| formula | symmetry | theory | calculated excess of the least direct gap over the band gap by G0W0 with spin-orbit coupling [eV] |
|---|---|---|---|
| scandium indium sulfide (ScIn$_{3}$S$_{6}$) | I4$_{1}$/amd | G₀W₀@r²SCAN (with r²SCAN's spin-orbit coupling added) | 0.09 |
| magnesium mercury selenide (MgHg$_{2}$Se$_{3}$) | Imm2 | G₀W₀@r²SCAN (with r²SCAN's spin-orbit coupling added) | 0.00 |
| cubic Hf3N4 | I-43d | G₀W₀@r²SCAN (with r²SCAN's spin-orbit coupling added) | 0.00 |